[ωB97M-V//ωB97X-D3(BJ)] silylation channel of the gas-phase SnCl2 + Si2Cl6 reaction leading to Sn(SiCl3)Cl + SiCl4 (remark: not checked against measurements): molar reaction enthalpy ΔrH at T = 298 K = 32.0 kJ/mol, Gibbs free energy of the products relative to the reactants at 100 °C and 1 bar = 28.5 kJ/mol, Gibbs free energy of the products relative to the reactants at 200 °C and 1 bar = 27.5 kJ/mol, Gibbs free energy of the products relative to the reactants at 300 °C and 1 bar = 26.5 kJ/mol, Gibbs free energy of the products relative to the reactants at 400 °C and 1 bar = 25.5 kJ/mol
[PW6B95-D3(BJ)//ωB97X-D3(BJ)] the gas-phase ligand exchange Ga(CH3)3 + GeH4 → GaH(CH3)2 + GeH3CH3 (remark: not checked against measurements): molar reaction enthalpy ΔrH at T = 298 K = 4.8 kJ/mol